Computed values

m-HfO2(001), bare and reconstructed, then with O replaced by 2 F at 0.9 per nm², recoil ejection of HfF from the surface, one trajectory at a recoil energy of 23.85 eV, collective outward-normal kick to HfF including bridging ligands, 6 Hf-O and 1 F-Hf surface bonds, Hf 1.42 Å below the highest atom, 1.06 nm² cell, 0 K, departing species defined as the kicked atoms and any ligands hanging on them, excluding any that split off by r²SCAN molecular dynamics → m_sph of the departing fragment at t = 10.56 fs 0.00 Bohr magnetons, m_sph of the departing fragment at t = 22.54 fs 0.00 Bohr magnetons, m_sph of the departing fragment at t = 35.19 fs 0.00 Bohr magnetons, m_sph of the departing fragment at t = 48.82 fs 0.00 Bohr magnetons, m_sph of the departing fragment at t = 64.29 fs 0.00 Bohr magnetons, m_sph of the departing fragment at t = 80.13 fs 0.00 Bohr magnetons
Mo(110), with half a layer of O in threefold hollows (2×1), then modified (added F: 7.2 per nm²), recoil ejection of MoO from the surface, kick along the outward normal to the group MoO as a whole with ligands that it shared with its neighbours, which has 10 Mo-Mo, 1 Mo-F, 1 Mo-O and 2 O-Mo bonds to the surface and whose Mo lies 1.42 Å below the highest atom, 1.12 nm² cell at 0 K, one trajectory after a recoil of 15.35 eV, the departing fragment being the kicked atoms with any ligands that hung on them, less any that have broken away by r²SCAN molecular dynamics → m_sph of the departing fragment at t = 10.19 fs 0.00 Bohr magnetons, m_sph of the departing fragment at t = 22 fs 0.90 Bohr magnetons, m_sph of the departing fragment at t = 36.86 fs 0.92 Bohr magnetons, m_sph of the departing fragment at t = 50.81 fs 2.41 Bohr magnetons, m_sph of the departing fragment at t = 65.5 fs 2.49 Bohr magnetons, m_sph of the departing fragment at t = 84.01 fs 2.44 Bohr magnetons
initially clean Al(110) with 1.1 O atoms added per nm², recoil ejection of AlO from the surface, outward-normal kick to the whole AlO group incl. shared ligands, 6 Al-Al and 2 O-Al bonds to the surface, Al 0.43 Å below the highest atom, 0.90 nm² cell, 0 K, single trajectory at 6.105 eV recoil, departing fragment = kicked atoms plus ligands still attached, minus any that broke away by r²SCAN molecular dynamics → m_sph of the departing fragment at t = 103.42 fs 0.00 Bohr magnetons, m_sph of the departing fragment at t = 127.47 fs 0.00 Bohr magnetons, m_sph of the departing fragment at t = 186.27 fs 0.00 Bohr magnetons
α-quartz SiO2(10-10) with 7.6 vicinal silanols per nm², recoil ejection of Si(OH) from the surface, one trajectory at 0 K in a 1.31 nm² cell, Si(OH) recoiling as a unit along the outward normal with 26.13 eV, with 3 Si-O bonds to the surface and Si 1.35 Å under the highest atom, departing fragment: kicked atoms with clinging ligands, less any broken away by r²SCAN molecular dynamics → m_sph of the departing fragment at t = 60.38 fs 0.48 Bohr magnetons, m_sph of the departing fragment at t = 92.8 fs 0.41 Bohr magnetons, m_sph of the departing fragment at t = 125.58 fs 0.28 Bohr magnetons, m_sph of the departing fragment at t = 152.47 fs 0.41 Bohr magnetons
clean Si(100)-p(2×2) buckled-dimer surface after addition of 8.5 Br atoms per nm², recoil ejection of Br from the surface, kick along the outward normal to the Br atom, which has 1 Br-Si bond to the surface and is outermost, 1.18 nm² cell at 0 K, one trajectory after a recoil of 3.668 eV, the departing fragment being the kicked atoms with any ligands that hung on them, less any that have broken away by r²SCAN molecular dynamics → m_sph of the departing fragment at t = 356.63 fs 0.10 Bohr magnetons, m_sph of the departing fragment at t = 436.13 fs 0.10 Bohr magnetons
reconstructed OH-terminated amorphous InGaZnO4 after addition of HF at 5.2 per nm², recoil ejection of ZnF from the surface, single trajectory, E_recoil = 10.98 eV, ZnF with its bridging ligands kicked collectively along the outward normal, 3 Zn–O + 1 Zn–F + 1 F–Zn bonds to the surface, Zn depth 3.80 Å below the top atom, cell area 1.16 nm², 0 K, leaving fragment = kicked atoms + ligands still attached − any lost by r²SCAN molecular dynamics (remark: may be off, as the trajectory didn't conserve energy well; a learned potential made the glass) → m_sph of the departing fragment at t = 101.79 fs 0.00 Bohr magnetons, m_sph of the departing fragment at t = 124.11 fs 0.00 Bohr magnetons, m_sph of the departing fragment at t = 148.11 fs 0.00 Bohr magnetons, m_sph of the departing fragment at t = 179.61 fs 0.00 Bohr magnetons, m_sph of the departing fragment at t = 212.39 fs 0.00 Bohr magnetons, m_sph of the departing fragment at t = 263.39 fs 0.00 Bohr magnetons